Simulation summary

compound; space group; system; method; remark; result
α-cristobalite SiO2(101) with 4.9 single silanols per nm²; -; "band of the symmetric N-C stretch of CH3 bonded to N (mixed with the rock of CH3 bonded to N; 2 modes per cell) at the reacting site after the step O-H* + HfCp(NMe2)3 → O-Hf(C5H5)(NMe2)2* + HNMe2, 1.6 nm² cell"; r2SCAN+rVV10; "such values missed their lab check in r2SCAN+rVV10; the product may have lower forms"; "intensity-weighted mean harmonic frequency 947 cm⁻¹; ν̃_harm with H replaced by ²H 834 cm⁻¹"
amorphous InGaZnO4; -; "Zn atom (bonded to 5 O; 3.08 Å from the defect) at an O vacancy holding one H (charge +1; as H on metal; the missing O was bonded to 1 In, 1 Ga and 2 Zn; nearest metals Ga at 2.0 Å, Zn at 2.2 Å, Zn at 2.4 Å, In at 3.0 Å and Ga at 3.1 Å)"; r²SCAN; "such values missed their lab check; a learned potential made the glass; the sign means little, as η is near 1"; "⁶⁷Zn quadrupolar coupling constant C_Q -14.3 MHz; electric-field-gradient (EFG) asymmetry η 0.99"
Ru(0001) surface with a 1/4 ML p(2×2) oxygen adlayer in hcp hollow sites; -; C atom (bonded to H, O and C, and to Ru of the surface) of intact adsorbed benzaldehyde, θ = 0.99 nm⁻²; PBEsol ΔSCF on r2SCAN+rVV10 geometries; "its lab check passed, but had no case like this; a bond of the surface opens"; C 1s core-level binding energy relative to EF (calibrated against one experimental peak) 285.28 eV
Ge-doped wurtzite GaN with Ge on 6.25% of cation sites and charge-compensating vacancies on 2.08% of cation sites; -; zero external stress, random alloy modelled by one Ga44Ge3N48 SQS, no domain walls; HSE; not checked against measurements; "elastic modulus C11 353 GPa; elastic modulus C12 127 GPa; elastic modulus C13 93 GPa; elastic modulus C33 385 GPa; elastic modulus C44 97 GPa"
hafnium oxide (HfO2); Pca2_1, no. 29; titanium interstitial defect (Ti_{i}), optimal growth conditions for doping, Ti at -0.22 eV on a chemical-potential scale where the pure element is 0; r2SCAN with HSE06 band edges; "a lower state may be missing; an unsure finite-size correction; not checked against measurements"; formation energy (charge +4, Fermi level at VBM) -9.81 eV
Σ65 (740)[001] symmetric tilt grain boundary in diamond-cubic Si; -; -; r²SCAN; from thin grains and few k-points, so it can be tenths of an eV off; "highest occupied eigenvalue relative to the bulk VBM 0.00 eV; energy of the lowest empty state relative to the bulk conduction-band edge 0.08 eV"
single Ca atom on freestanding pristine monolayer 1T-PtSe2; -; transition state for permeation through the layer; r2SCAN+rVV10; -; energy cost of deforming the sheet 6.20 eV
sinoite (disilicon dinitride oxide); -; vacancy–hydrogen complex (Va_{O}–H_{i}), charge -2, spin 1/2, about C1 symmetry, nucleus: Si with 1 O at 1.65 Å and 3 N at 1.69 to 1.76 Å, 3.4 Å from the atom with the most spin; r2SCAN on HSE06 geometries; -; spin density integrated over the atom's Voronoi cell 0.008 electrons